Computed values

r2SCAN meta-GGA gives Sr₃GaRhO₆(112̄0) in R3̄c, No. 167 (2 Sr termination above 2 O) an outward relaxation of surface Sr atoms relative to the slab center of -0.21 Å.

r2SCAN+rVV10 predicts that Ba₃SiI₂(001) in Fddd, No. 70 (half a plane of Ba termination above I) has an outward relaxation of surface Ba atoms relative to the slab center of -0.30 Å.

r2SCAN+rVV10 gives stannic fluoride(001) in I4/mmm, No. 139 (half a plane of F termination above SnF₂) an outward relaxation of surface F atoms relative to the slab center of -0.02 Å.

r2SCAN+rVV10 predicts that Bi₃InS₆(130) in Cmc2₁, No. 36 (S termination above BiS) has an outward relaxation of surface S atoms relative to the slab center of 0.14 Å.